Simulation summary

## Al4NAs2P [I-4, #82]
HSE06 results
calculated E_g: 1.57 eV

## MnTlSn [I4mm]
r2SCAN results
remark: doubtful: it relaxed to a cell whose proportions differ from the given one's by over 8%
calculated E_g: 0.00 eV

## sodium barium phosphide (Na2BaP2) [I4/mmm, #139]
MN15 results
calculated E_g: 1.93 eV

## Ba-Pt-Mg compound BaPt4Mg [F-43m, #216]
PBEsol results
calculated E_g: 0.00 eV

## ordered Sc0.25Al0.75N [Amm2, #38], +2% biaxial strain in the (010) plane
WC results
calculated E_g: 2.75 eV

## rubidium palladium oxide (Rb2PdO2) [Immm, #71]
AM05 results
calculated E_g: 1.13 eV

## magnesium scandium tantalum oxide (Mg2ScTaO6) [R3, #146]
HSEsol results
calculated E_g: 5.98 eV

## Ba2SrSO6 [Fm-3m, #225], at 3 GPa
HSE06 results
calculated E_g: 5.65 eV

## Zr3Cu2 [I4/mmm], at 4 GPa
PBEsol results
calculated E_g: 0.00 eV

## Ru-Mo-Al compound Ru3Mo3Al2 [R32, #155]
rev-vdW-DF2 results
calculated E_g: 0.00 eV

## CsKS [R-3m], on the lattice of CsRbS
HSE06 results
calculated E_g: 2.86 eV

## scandium titanium nitride (ScTiN) [P3m1, #156]
HSE06 results
calculated E_g: 0.00 eV

## ordered Sn0.25Si0.75 [R-3m, #166], on the lattice of GeSi3
PBEsol results
calculated E_g: 0.00 eV

## Ti-Zn-Ir compound TiZnIr2 [P4/mmm, #123]
PBEsol results
calculated E_g: 0.00 eV

## cesium scandium selenide (CsScSe2) [R-3m, #166]
HSE03 results
calculated E_g: 2.03 eV

## lithium azide [R-3m, #166]
HSE06 results
calculated E_g: 5.13 eV